Formula	Symmetry	Case	Theory	Result
ScHfCu	I4mm	(110) facet, 8.9 Å thin film	DFT-r2SCAN	density of states within about 0.2 eV of the Fermi level 0.980 states/eV per atom
Ca4PdIn	C2/c	(100) surface, 8.5 Å film	r2SCAN+rVV10	calculated band gap 0.00 eV
CePdP	P6_3/mmc	(11-20) facet, 8.3 Å thin film	DFT-PBEsol	surface energy 1.49 J/m²
Ag2HgSiSe3Te	Cm	(010) facet, 4.2 Å thin film	DFT-PBEsol	electron affinity 3.98 eV
CoPdZn2	P4/mmm	(110) facet, 8.2 Å thin film	GAM	calculated band gap 0.00 eV
TaNb2Ru5	Pbam	(100) facet, 10.8 Å thin film	DFT-HSE06	density of states within about 0.2 eV of the Fermi level 0.366 states/eV per atom
Rh3Ni	Pm-3m	(111) facet, 4.3 Å thin film	DFT-r2SCAN	spin polarisation near the Fermi level -34.40 %; largest spin moment on one atom 1.038 μB
V5Mn6Ga	C2/m	-	PBEsol+DMFT	largest lasting moment of a d shell in the paramagnet 0.619 μB; largest instantaneous moment of a d shell 2.135 μB